crystal & symmetry & system & theory & remark & result \\
\hline
rhombohedral Al$_{7}$Cu & R$\bar{3}$m, No. 166 & - & EAM (force field) & - & V/N 16 Å3/atom \\
monoclinic Sn$_{2}$Cu$_{3}$Ag$_{3}$ & Pm, No. 6 & - & PW91 & doubtful: it includes the strain energy of another functional's geometry & ΔH$_{f}$ 0.1 eV/atom \\
monoclinic ordered Ga$_{0.5}$Al$_{0.5}$Sb & C2/m, No. 12 & +1% biaxial strain in the (001) plane & PET-OMAD-S (machine-learned potential) & - & V/N 23 Å3/atom \\
orthorhombic Mo$_{4}$Ti & Fmmm, No. 69 & - & DFT-LDA & - & density of states N(E) averaged over approximately E$_{F}$ ± 0.2 eV 0.824 states/eV per atom \\
CaSn & Cmcm & +2% uniaxial strain along [001], other dimensions held & DFT (PBE) & doubtful & avg. Fermi velocity v$_{F}$ 3.930 10⁵ m/s \\
tetragonal TiSi$_{2}$C$_{3}$ & I$\bar{4}$m2, No. 119 & -2% biaxial strain in the (001) plane & DFT-LDA & - & calculated bandgap 0.7 eV \\
tetragonal BaO$_{2}$ & - & +1.8% shear strain between [001] and [100] & PET-OMAD-S+D3(BJ) (machine-learned potential) & - & E(ε) − E(0) 0.440 meV/atom; shear stress σ$_{s}$ 0.506 GPa \\
Ba3Al2Sn2 & Immm & +0.8% biaxial strain in the (001) plane & AM05 & - & density of states N(E) averaged over approximately E$_{F}$ ± 0.2 eV 0.379 states/eV per atom \\
Cd5ZnS5Se & P3m1 & at 0.5 GPa & Stillinger-Weber (force field) & - & V/N 24 Å3/atom \\
BP & - & sheet & PW91 & - & ionisation energy 5.1 eV \\
orthorhombic ordered ScGa$_{0.5}$Al$_{0.5}$ & Cmmm, No. 65 & - & r2SCAN meta-GGA & - & density of states N(E) averaged over approximately E$_{F}$ ± 0.2 eV 0.505 states/eV per atom; avg. Fermi velocity v$_{F}$ 3.369 10⁵ m/s \\
cubic AlZnLi$_{2}$ & Fm$\bar{3}$m, No. 225 & - & DFT (PBEsol) & - & V/N 14 Å3/atom \\
hexagonal Fe$_{12}$Pr$_{2}$P$_{7}$ & P$\bar{6}$, No. 174 & - & DFT (PBE) & - & cell parameter a 9.049 Å; c lattice constant 3.696 Å \\
tetragonal Mn$_{4}$Na$_{4}$PAs$_{3}$ & P4mm, No. 99 & - & SevenNet-l3i5 (machine-learned potential) & doubtful: it relaxed to a cell whose proportions differ from the given one's by over 8% & V/N 18 Å3/atom \\
tetragonal PbGeO$_{2}$ & P4mm, No. 99 & - & DFT-LDA & - & calculated smallest direct gap 1.819 eV \\
orthorhombic AlInO$_{3}$ & Imma, No. 74 & -2% biaxial strain in the (010) plane & DFT (PBE) & - & E(ε) − E(0) 11.14 meV/atom; mean in-plane normal stress in the tension-positive convention -8.526 GPa \\